Computed values

Cs in Im-3m
functional: r²SCAN
compression modulus: 2 GPa
lab value: bulk modulus = 2 GPa (298 K, isothermal)

monoclinic Na3CuSnSe4 in P21/c, #14
functional: r²SCAN+rVV10
me* (DOS): 0.25 mₑ
effective conduction band density of states (300 K): 3.1e+18 cm⁻³
ΔE to next CB: 0.49 eV
effective mass of holes: 2.8 mₑ
valence-band density-of-states effective mass: 3.3 mₑ
effective valence band density of states (300 K): 1.5e+20 cm⁻³

Heusler Ni2NbGa in Fm-3m, #225
functional: r²SCAN
elastic shear modulus: 48.8 GPa
E: 136 GPa
lateral contraction ratio ν: 0.39
density: 8.90 g/cm³
inverse volume compressibility: 203 GPa
universal anisotropy index A^U: 4.1

monoclinic Sr2Ga2SiO7 in P21, #4
functional: r²SCAN
avg. Bader vol. (Sr): 17.1 Å³
avg. Bader vol. (Ga): 8.9 Å³
avg. Bader vol. (Si): 2.9 Å³
avg. Bader vol. (O): 16.3 Å³